Calculated properties

When the (10-11) facet of KAu2 in P6/mmm is calculated with r2SCAN+rVV10, the γ_surf is 0.4 J m-2.
We ran r²SCAN on the (001) facet of Y2Au in Pnma and found that its γ_surf is 1.2 J m-2.
When Sr(HF2)2 in Fddd is calculated with r2SCAN+U, scaled to measurement, the Mn²⁺ luminescence energy from r2SCAN+U is 2.39 eV.
When Pa2CuAu3 in Fmmm is calculated with r²SCAN, the formation energy from the elements is -0.5 eV/atom.
When Cs3HI2 in Amm2 is calculated with r2SCAN+rVV10, the V/N is 43 Å³ per atom.
When the (111) facet of HfCuAu in P4/nmm is calculated with r²SCAN, the WF is 4.0 eV.
When ZnBeS2 in Pmc21 is calculated with r²SCAN, the density is 3.41 g/cc, the E_compound − E_competing phases is 26 meV atom⁻¹ and the cohesive energy is 3.87 eV/atom.
We ran r2SCAN+rVV10 on La6Sn6V5S22 in P-1 and found that its magnetic moment per atom is 0.0 μ_B/atom.
When Zr7Ni4As8 in Pm is calculated with r2SCAN-L, the formation energy from the elements is -0.9 eV/atom.
We ran r2SCAN+U on the (100) facet of gallium molybdate in Ia-3d and found that its E_ads(H2O) on a metal or metalloid ion is -1.03 eV and its ΔΔE_ads(H2O − NH3) at a metal/metalloid ion site is 0.32 eV.
We ran r2SCAN+rVV10 on TlGaF6 in R-3 and found that its V/N is 13 Å³ per atom.
When the (01-13) facet of Sc3HfOs8 in P3m1 is calculated with r²SCAN, the γ_surf is 2.6 J m-2.
When OsIn2Ga in P42/mnm is calculated with evGW0 from r2SCAN, the E_g^dir (evGW₀) is 1.17 eV.
We ran r²SCAN on Pd3SiTe5 in P31m and found that its magnetic moment per atom is 0.0 μ_B/atom.
We ran r2SCAN+rVV10 on the (100) surface of NaWS3 in P-1 and found that its γ_surf is 0.3 J m-2.
When Tm6Ni16Si7 in Fm-3m is calculated with r²SCAN (remark: 4f moments left out), the magnetic moment per atom is 0.0 μ_B/atom.
We ran r²SCAN on Y3Si in Pnma and found that its formation energy from the elements is -0.5 eV/atom.
We ran r²SCAN on PbSm2ZrO7 in Pmm2 (remark: 4f moments left out) and found that its magnetic moment per atom is 0.0 μ_B/atom.
We ran the study of adsorption in HSE06+D4 (starting from r2SCAN's structures) on the (210) surface of Ge20Si3 in Pm-3n (slab: large) (remark: at this coverage) and found that its energy of adsorption of hydrogen from D4-corrected HSE06 is -0.66 eV.
We ran r²SCAN on Ti2Ni7 in P-31m and found that its bulk modulus K is 213 GPa.
We ran r²SCAN on K3Cu2Au11 in Immm and found that its V/N is 21 Å³ per atom.
We ran HSE on spinel magnesium gallate in Fd-3m and found that its magnetic moment per atom is 0.0 μ_B/atom.
We ran r²SCAN on Hf6CN2 in P-31m and found that its V/N is 16 Å³ per atom.
When TCP in R-3 is calculated with DD-r2SCANH, the calculated E_gap is 9.5 eV.